Computed values

| Crystal | Space group | Case | Theory | Remark | Result |
|---|---|---|---|---|---|
| Ba3SrMg2S4Br4 | Amm2 | - | DFT-PBEsol | doubtful | harmonic mean of the directional hole effective masses 0.780 m₀ |
| tetragonal iridium silicide (Ir$_3$Si) | I4/mcm, No. 140 | - | rVV10 | - | DOS within ~0.2 eV of E$_F$ 0.573 states/eV per atom |
| tetragonal intermetallic MgTi (101) | P4/nmm, No. 129 | t$_{film}$ = 10.9 Å | hybrid DFT (HSE06) | - | work function 3.60 eV |
| purple plague (AuAl$_2$) | - | (311) surface plane, t$_{film}$ = 9.1 Å | PET-OMat-S (machine-learned potential) | - | surface energy σ 1.29 J/m2 |
| trigonal ordered Ga$_{0.5}$Al$_{0.5}$Se$_{0.5}$S$_{0.5}$ | P3m1, No. 156 | ultrathin sheet, 2-layer-thick film | PBEsol+D3 | - | harmonic mean of the directional hole effective masses 3.448 m₀ |
| tetragonal ordered PbS$_{0.8}$Se$_{0.2}$ | I4/m, No. 87 | - | PET-MAD-S 1.6 (machine-learned potential) | without LO-TO splitting | highest Γ-point phonon frequency 201 cm⁻¹ |
| orthorhombic titanium tantalum silicide (TiTa$_2$Si$_6$) | C222, No. 21 | - | DFT-PBEsol | - | DOS within ~0.4 eV of E$_F$ 0.272 states/eV per atom |
| orthorhombic intermetallic Pd$_8$InSn$_2$ (001) | Immm, No. 71 | t$_{film}$ = 12.1 Å | DFT-PBEsol | - | work function 4.81 eV |
| monoclinic ordered Na$_{0.5}$Li$_{0.5}$Ta$_{0.5}$Nb$_{0.5}$Te$_2$ | C2/m, No. 12 | - | DFT (r2SCAN) | doubtful | electron effective mass m* 0.51 m₀ |
| monoclinic ordered In$_{0.25}$Ga$_{0.75}$As | Pm, No. 6 | neutral In self-interstitial, pure-element reservoirs, 32-atom supercell | hybrid DFT (HSE06) | doubtful: it includes the strain energy of another functional's geometry | E$_{form}$ 3.13 eV |
| cubic nickel copper selenide (Ni$_4$CuSe$_8$) | F$\bar{4}$3m, No. 216 | (001) surface plane, t$_{film}$ = 14.8 Å | hybrid DFT (HSE06) | - | computed E$_g$ 0.00 eV |
| rhombohedral intermetallic PdAu | R$\bar{3}$m, No. 166 | Cu on the Au site, 1 of 16 replaced | DFT (r2SCAN) | - | unit cell dimension a 2.841 Å; unit-cell parameter c 13.79 Å; average nearest-neighbor distance at the 12-coordinate dopant site 2.788 Å; volumetric strain based on volume per atom -1.048 % |